Calculated properties

Compound, Space group, System, Method, Remark, Surface energy σ [J/m^2], measured
monoclinic RhPt₂Bi₄, C2/m, "(001) surface plane, 6.1 Å film", vdW-DF2, doubtful: it includes the strain energy of another functional's geometry, 0.7, -
monoclinic Ti₂TaMo₆, C2/m, "(100) surface plane, 7.7 Å film", PBEsol, -, 3.1, -
cubic Pd₂AuZn, Fm3̄m, "(110) surface plane, 6.6 Å film", r2SCAN, -, 1.3, -
tetragonal CaNi₂Ga₂, I4/mmm, "(100) surface plane, 6.1 Å film", r2SCAN, -, 1.2, -
orthorhombic BaCaSi, Pnma, "(100) surface plane, 4.2 Å film", MACE-MPA-0 (machine-learned potential), -, 0.5, -
orthorhombic Ni₅Ge, Cmmm, "(100) surface plane, 3.5 Å film", PBEsol, -, 2.3, -
tetragonal TbNi₂B₂C, I4/mmm, "(100) surface plane, 3.5 Å film", PBEsol, -, 2.4, -
cubic BaF2, Fm-3m, "(110) surface, 6.5 Å film", PBEsol+D3, -, 0.7, BaF2 (Fm-3m): surface energy = 0.28 J/m² (experimental)
Zr5In3, Fmmm, "(110) surface, 5.1 Å film", HSE12, doubtful: it includes the strain energy of another functional's geometry, 1.5, -
Ti4GeSi, P4/mcc, "(101) surface, 9.6 Å film", LDA, doubtful: it includes the strain energy of another functional's geometry, 2.3, -
orthorhombic NbCoGe, Pnma, "(001) surface plane, 14.2 Å film", r2SCAN+rVV10+SOC, -, 3.2, -
orthorhombic V₂Ni₃, Cmcm, "(001) surface plane, 8.2 Å film", PBEsol, -, 2.6, -